We ran r²SCAN+rVV10 on one CO2 molecule in densified amorphous SiO2 (at one cell's bottleneck, in a ring of 8 Si and 8 O atoms, centred 2.11 Å from the nearest atom of the undisturbed glass, closest contact C to O 2.43 Å, at the transition state) (remark: the glass is a bond-switching model; a lower path may be missing) and found that its highest harmonic normal-mode frequency of the gas species with the glass network fixed is 2420 cm⁻¹, its 2nd highest harmonic vibrational wavenumber of the guest in the rigid glass is 1360 cm⁻¹, its rigid-host harmonic frequency ω of guest mode 3 (in descending order of frequency) is 610 cm⁻¹, its 4th highest harmonic eigenfrequency of the guest with the glass immobilised is 590 cm⁻¹, its 5th highest harmonic eigenfrequency of the guest with the glass immobilised is 320 cm⁻¹ and its 6th highest harmonic eigenfrequency of the guest with the glass immobilised is 290 cm⁻¹.
When one CH4 molecule in amorphous organosilicate dielectric (SiCOH) containing one -CH3 group per silicon atom (simulated as Si22C22O33H66) (transition-state geometry, bottleneck of one simulation cell, centered 1.76 Å from the nearest atom of the unperturbed host, shortest guest–host contact 2.08 Å (H···H)) is calculated with r²SCAN+rVV10 (remark: the glass is a bond-switching model; the gas only turns or shifts at the saddle; a lower path may be missing; the top is approximate, as no saddle converged), the 13th highest harmonic eigenfrequency of the guest with the glass immobilised is 190 cm⁻¹ and the 14th highest harmonic eigenfrequency of the guest with the glass immobilised is 170 cm⁻¹.
When one HCl molecule in Si42C10O64 model of amorphous silicon oxycarbide containing 9 at.% carbon and no hydrogen (TS geometry, bottleneck site of one supercell, within a ring formed by 8 Si, 2 C and 6 O atoms, centred 1.79 Å from the closest atom of the undistorted network, shortest contact H···O = 1.58 Å) is calculated with r²SCAN+rVV10 (remark: the glass is a bond-switching model; for the intact gas, which may also react with the glass), the highest harmonic normal-mode frequency of the gas species with the glass network fixed is 2200 cm⁻¹, the 2nd highest harmonic vibrational wavenumber of the guest in the rigid glass is 970 cm⁻¹, the rigid-host harmonic frequency ω of guest mode 3 (in descending order of frequency) is 640 cm⁻¹, the 4th highest harmonic eigenfrequency of the guest with the glass immobilised is 400 cm⁻¹ and the 5th highest harmonic eigenfrequency of the guest with the glass immobilised is 260 cm⁻¹.
We ran r²SCAN+rVV10 on one Cl2 molecule in Si27C18O45H54 supercell representing low-k OSG (SiCOH) with 2 terminal methyls per 3 Si (site of lowest insertion energy in one supercell, nearest atom of the unperturbed glass 2.29 Å from its center, tightest contact Cl–O 2.71 Å, thermal motion neglected) (remark: the glass is a bond-switching model; for the intact gas, which may also react with the glass) and found that its highest harmonic normal-mode frequency of the gas species with the glass network fixed is 520 cm⁻¹, its 2nd highest harmonic vibrational wavenumber of the guest in the rigid glass is 130 cm⁻¹, its rigid-host harmonic frequency ω of guest mode 3 (in descending order of frequency) is 100 cm⁻¹, its 4th highest harmonic eigenfrequency of the guest with the glass immobilised is 80 cm⁻¹, its 5th highest harmonic eigenfrequency of the guest with the glass immobilised is 70 cm⁻¹ and its 6th highest harmonic eigenfrequency of the guest with the glass immobilised is 40 cm⁻¹.
When one NO molecule in a-Si:H with C_H = 10 at.% (simulation cell: H12Si108) (site of lowest insertion energy in one supercell, nearest atom of the unperturbed glass 2.53 Å from its center, tightest contact N–Si 2.02 Å, thermal motion neglected) is calculated with r²SCAN+rVV10 (remark: a learned potential made the glass; the search can miss sites where the gas takes an electron or reacts; for the intact gas, which may also react with the glass; the gas is partly an ion, which semilocal DFT favours), the highest harmonic normal-mode frequency of the gas species with the glass network fixed is 1470 cm⁻¹, the 2nd highest harmonic vibrational wavenumber of the guest in the rigid glass is 370 cm⁻¹, the rigid-host harmonic frequency ω of guest mode 3 (in descending order of frequency) is 240 cm⁻¹, the 4th highest harmonic eigenfrequency of the guest with the glass immobilised is 180 cm⁻¹, the 5th highest harmonic eigenfrequency of the guest with the glass immobilised is 140 cm⁻¹ and the 6th highest harmonic eigenfrequency of the guest with the glass immobilised is 90 cm⁻¹.
We ran r²SCAN+rVV10 on one HCl molecule in amorphous hydrogenated silicon carbonitride (a-SiCN:H) containing 39 at.% hydrogen (Si36N22C28H54 model) (site of lowest insertion energy in one supercell, nearest atom of the unperturbed glass 2.27 Å from its center, tightest contact H–C 2.06 Å, thermal motion neglected) (remark: the glass is a bond-switching model; for the intact gas, which may also react with the glass) and found that its highest harmonic normal-mode frequency of the gas species with the glass network fixed is 2280 cm⁻¹, its 2nd highest harmonic vibrational wavenumber of the guest in the rigid glass is 660 cm⁻¹, its rigid-host harmonic frequency ω of guest mode 3 (in descending order of frequency) is 530 cm⁻¹, its 4th highest harmonic eigenfrequency of the guest with the glass immobilised is 120 cm⁻¹, its 5th highest harmonic eigenfrequency of the guest with the glass immobilised is 90 cm⁻¹ and its 6th highest harmonic eigenfrequency of the guest with the glass immobilised is 60 cm⁻¹.
When one N2 molecule in amorphous SiO2 with one OH group to six Si (modelled as Si36O75H6) (at one cell's bottleneck, centred 0.96 Å from the nearest atom of the undisturbed glass, closest contact N to H 2.12 Å, at the transition state) is calculated with r²SCAN+rVV10 (remark: the glass is a bond-switching model; the barrier is only a lower bound for its path), the highest harmonic normal-mode frequency of the gas species with the glass network fixed is 2500 cm⁻¹, the 2nd highest harmonic vibrational wavenumber of the guest in the rigid glass is 240 cm⁻¹, the rigid-host harmonic frequency ω of guest mode 3 (in descending order of frequency) is 220 cm⁻¹, the 4th highest harmonic eigenfrequency of the guest with the glass immobilised is 120 cm⁻¹ and the 5th highest harmonic eigenfrequency of the guest with the glass immobilised is 90 cm⁻¹.
When one CH4 molecule in amorphous hydrogenated silicon carbonitride (a-SiCN:H) containing 21 at.% hydrogen (Si46N32C26H28 model) (saddle point at one simulation cell's bottleneck, Si10C4N6 ring, centered 1.18 Å from the closest atom of the pristine glass, closest contact H···H = 1.65 Å) is calculated with r²SCAN+rVV10 (remark: the glass is a bond-switching model; for the intact gas, which may also react with the glass), the 7th highest harmonic eigenfrequency of the guest with the glass immobilised is 1380 cm⁻¹, the 8th highest harmonic eigenfrequency of the guest with the glass immobilised is 1340 cm⁻¹, the 9th highest harmonic eigenfrequency of the guest with the glass immobilised is 1320 cm⁻¹, the 10th highest harmonic eigenfrequency of the guest with the glass immobilised is 720 cm⁻¹, the 11th highest harmonic eigenfrequency of the guest with the glass immobilised is 520 cm⁻¹ and the 12th highest harmonic eigenfrequency of the guest with the glass immobilised is 440 cm⁻¹.
We ran r²SCAN+rVV10 on one NO molecule in Si44N62H26 supercell representing amorphous SiN:H with 20 at% H (site of lowest insertion energy in one supercell, nearest atom of the unperturbed glass 2.05 Å from its center, tightest contact N–H 2.15 Å, thermal motion neglected) (remark: the glass is a bond-switching model; the search can miss sites where the gas takes an electron or reacts) and found that its highest harmonic normal-mode frequency of the gas species with the glass network fixed is 1850 cm⁻¹, its 2nd highest harmonic vibrational wavenumber of the guest in the rigid glass is 290 cm⁻¹, its rigid-host harmonic frequency ω of guest mode 3 (in descending order of frequency) is 190 cm⁻¹, its 4th highest harmonic eigenfrequency of the guest with the glass immobilised is 150 cm⁻¹, its 5th highest harmonic eigenfrequency of the guest with the glass immobilised is 110 cm⁻¹ and its 6th highest harmonic eigenfrequency of the guest with the glass immobilised is 90 cm⁻¹.
When one H2 molecule in hydrogenated amorphous silicon carbide (SiC:H) with 42% H (modelled as Si40C44H60) (at one cell's lowest site, centred 2.37 Å from the nearest atom of the undisturbed glass, closest contact H to H 2.11 Å, at rest) is calculated with r²SCAN+rVV10 (remark: the glass is a bond-switching model), the highest harmonic normal-mode frequency of the gas species with the glass network fixed is 4330 cm⁻¹, the 2nd highest harmonic vibrational wavenumber of the guest in the rigid glass is 410 cm⁻¹, the rigid-host harmonic frequency ω of guest mode 3 (in descending order of frequency) is 300 cm⁻¹, the 4th highest harmonic eigenfrequency of the guest with the glass immobilised is 260 cm⁻¹, the 5th highest harmonic eigenfrequency of the guest with the glass immobilised is 200 cm⁻¹ and the 6th highest harmonic eigenfrequency of the guest with the glass immobilised is 130 cm⁻¹.
When one NH3 molecule in methyl-terminated OSG (SiCOH) with Me/Si ≈ 0.33 (Si30C10O55H30 cell) (site of lowest insertion energy in one supercell, nearest atom of the unperturbed glass 2.28 Å from its center, tightest contact N–Si 2.06 Å, thermal motion neglected) is calculated with r²SCAN+rVV10 (remark: the glass is a bond-switching model), the highest harmonic normal-mode frequency of the gas species with the glass network fixed is 3540 cm⁻¹, the 2nd highest harmonic vibrational wavenumber of the guest in the rigid glass is 3520 cm⁻¹, the rigid-host harmonic frequency ω of guest mode 3 (in descending order of frequency) is 3410 cm⁻¹, the 4th highest harmonic eigenfrequency of the guest with the glass immobilised is 1640 cm⁻¹, the 5th highest harmonic eigenfrequency of the guest with the glass immobilised is 1620 cm⁻¹ and the 6th highest harmonic eigenfrequency of the guest with the glass immobilised is 1270 cm⁻¹.
When one H2 molecule in B- and P-doped silica glass with B:P:Si = 3:2:14 (simulated as Si28B6P4O75) (migration saddle point at a single cell's bottleneck, within a ring of 5 Si, 3 B, 2 P and 10 O, nearest atom of the unperturbed glass 1.93 Å from the center, H–O the shortest contact at 2.23 Å) is calculated with r²SCAN+rVV10 (remark: the glass is a bond-switching model), the highest harmonic normal-mode frequency of the gas species with the glass network fixed is 4370 cm⁻¹, the 2nd highest harmonic vibrational wavenumber of the guest in the rigid glass is 770 cm⁻¹, the rigid-host harmonic frequency ω of guest mode 3 (in descending order of frequency) is 750 cm⁻¹, the 4th highest harmonic eigenfrequency of the guest with the glass immobilised is 460 cm⁻¹ and the 5th highest harmonic eigenfrequency of the guest with the glass immobilised is 430 cm⁻¹.
We ran r²SCAN+rVV10 on one CH4 molecule in amorphous SiOCN with 11% H (modelled as Si40O40N18C10H14) (at one cell's bottleneck, in a ring of 8 Si, 1 C, 2 N and 5 O atoms, centred 2.04 Å from the nearest atom of the undisturbed glass, closest contact H to H 1.89 Å, at the transition state) (remark: the glass is a bond-switching model) and found that its 7th highest harmonic eigenfrequency of the guest with the glass immobilised is 1350 cm⁻¹, its 8th highest harmonic eigenfrequency of the guest with the glass immobilised is 1340 cm⁻¹, its 9th highest harmonic eigenfrequency of the guest with the glass immobilised is 1320 cm⁻¹, its 10th highest harmonic eigenfrequency of the guest with the glass immobilised is 540 cm⁻¹, its 11th highest harmonic eigenfrequency of the guest with the glass immobilised is 340 cm⁻¹ and its 12th highest harmonic eigenfrequency of the guest with the glass immobilised is 320 cm⁻¹.
We ran r²SCAN+rVV10 on one CO molecule in Si4O5N2 (amorphous) (TS geometry, bottleneck site of one supercell, within a ring formed by 7 Si, 3 N and 4 O atoms, centred 2.12 Å from the closest atom of the undistorted network, shortest contact C···O = 2.42 Å) (remark: a learned potential made the glass; for the intact gas, which may also react with the glass) and found that its highest harmonic normal-mode frequency of the gas species with the glass network fixed is 2060 cm⁻¹, its 2nd highest harmonic vibrational wavenumber of the guest in the rigid glass is 430 cm⁻¹, its rigid-host harmonic frequency ω of guest mode 3 (in descending order of frequency) is 350 cm⁻¹, its 4th highest harmonic eigenfrequency of the guest with the glass immobilised is 260 cm⁻¹ and its 5th highest harmonic eigenfrequency of the guest with the glass immobilised is 150 cm⁻¹.
When one Ar atom in phosphosilicate glass (P/Si molar ratio 0.125, simulated as Si32P4O74) (TS geometry, bottleneck site of one supercell, within a ring formed by 11 Si, 1 P and 12 O atoms, centred 2.11 Å from the closest atom of the undistorted network, shortest contact Ar···O = 2.59 Å) is calculated with r²SCAN+rVV10 (remark: the glass is a bond-switching model), the highest harmonic normal-mode frequency of the gas species with the glass network fixed is 230 cm⁻¹ and the 2nd highest harmonic vibrational wavenumber of the guest in the rigid glass is 130 cm⁻¹.
When one Ne atom in organosilicate glass (SiCOH) with 25% of the bridging O atoms replaced by CH2 (Si32C16O48H32 supercell) (site of lowest insertion energy in one supercell, nearest atom of the unperturbed glass 2.75 Å from its center, tightest contact Ne–H 2.76 Å, thermal motion neglected) is calculated with r²SCAN+rVV10 (remark: the glass is a bond-switching model), the highest harmonic normal-mode frequency of the gas species with the glass network fixed is 70 cm⁻¹, the 2nd highest harmonic vibrational wavenumber of the guest in the rigid glass is 60 cm⁻¹ and the rigid-host harmonic frequency ω of guest mode 3 (in descending order of frequency) is 30 cm⁻¹.